Computed values

crystal  case  functional  remark  result
amorphous InGaZnO4  O atom (bonded to 2 In and 2 Ga at 1.86 to 2.61 Å), defect-free, quenched sample 5  HSE06 on r2SCAN geometries  such values missed their lab check; a learned potential made the glass  quadrupole coupling C_Q of ¹⁷O 4.65 MHz
a-InGaZnO (In:Ga:Zn = 4:1:1)  O atom (bonded to 1 In, 1 Ga and 1 Zn at 1.84 to 2.12 Å), pristine, quenched model 2  HSE06 on r2SCAN geometries  such values missed their lab check; a learned potential made the glass  quadrupole coupling C_Q of ¹⁷O 5.77 MHz
indium zinc oxide (amorphous, 1 In per 3 Zn)  O atom (bonded to 1 In and 3 Zn at 1.91 to 2.11 Å), pristine, quenched model 4  r2SCAN with semicore states  such values missed their lab check; a learned potential made the glass  quadrupole coupling C_Q of ¹⁷O -1.19 MHz
a-InGaZnO (In:Ga:Zn = 2:1:2)  O atom (bonded to 2 In and 2 Zn; 3.30 Å from the defect) at an O vacancy holding one H (charge -1; as H on metal; the missing O was bonded to 2 In and 2 Zn; nearest metals In at 2.2 Å, In at 2.2 Å, Zn at 2.5 Å, Zn at 2.9 Å and Zn at 3.0 Å)  DFT-r2SCAN  such values missed their lab check; a learned potential made the glass; it may ionize in a larger cell; metals trap two of the electrons, and in HSE06 such forms are almost never as stable as charge +1; includes a lasting rearrangement of the glass  quadrupole coupling C_Q of ¹⁷O 2.31 MHz; field-gradient asymmetry η 0.19